Simulation summary

Crystal; Symmetry; Method; Result
Ba(ClO4)2; Fddd; r2SCAN meta-GGA; "elastic constant (C44) 12.1 GPa; elastic constant (C55) 13.8 GPa; elastic constant (C66) 10.5 GPa"
trigonal RhPtSb2; P-3m1; r2SCAN meta-GGA; "elastic constant (C11) 202 GPa; elastic constant (C12) 132 GPa; elastic constant (C13) 102 GPa; elastic constant (C33) 261 GPa; elastic constant (C44) 49.0 GPa; elastic constant (C14) 2.1 GPa"
monoclinic SrFe3O(PO4)3; P2_1/m; r²SCAN+U; "elastic constant (C11) 111 GPa; elastic constant (C12) 60.3 GPa; elastic constant (C13) 61.6 GPa; elastic constant (C22) 239 GPa; elastic constant (C23) 68.5 GPa; elastic constant (C33) 178 GPa"
monoclinic NiCr2S4; C2/m; r2SCAN meta-GGA; "elastic constant (C44) 70.8 GPa; elastic constant (C55) 59.1 GPa; elastic constant (C66) 38.9 GPa; elastic constant (C15) -4.9 GPa; elastic constant (C25) 15.7 GPa; elastic constant (C35) 7.7 GPa"
hexagonal Mg3CoPd2In3; P-62m; r2SCAN meta-GGA; "elastic constant (C11) 135 GPa; elastic constant (C12) 69.2 GPa; elastic constant (C13) 56.3 GPa; elastic constant (C33) 107 GPa; elastic constant (C44) 44.4 GPa"
tetragonal Y2MgPt4Si3; P-4m2; r2SCAN meta-GGA; "elastic constant (C11) 213 GPa; elastic constant (C12) 86.9 GPa; elastic constant (C13) 132 GPa; elastic constant (C33) 205 GPa; elastic constant (C44) 58.3 GPa; elastic constant (C66) 17.1 GPa"
monoclinic Ca8Ir2Cu; Cm; r2SCAN meta-GGA; elastic constant (C46) 0.6 GPa
monoclinic CoNi3Ge4; Pm; r2SCAN meta-GGA; "elastic constant (C44) 90.9 GPa; elastic constant (C55) 121 GPa; elastic constant (C66) 123 GPa; elastic constant (C15) 0.0 GPa; elastic constant (C25) -1.5 GPa; elastic constant (C35) 1.9 GPa"